Calculated properties

| formula | space group | method | magnetic moment [μB/atom] |
|---|---|---|---|
| Ba2CuWO6 | I4/mmm | r2SCAN+U | 0.00 |
| monoclinic Li₃Mg₂US₆ | C2/m | r2SCAN | 0.00 |
| monoclinic Ra₂CaPuO₆ | C2/m | r2SCAN+U | 0.00 |
| trigonal Rb₃Ag₂MnCl₉ | P3̄m1 | r2SCAN+U+rVV10 | 0.00 |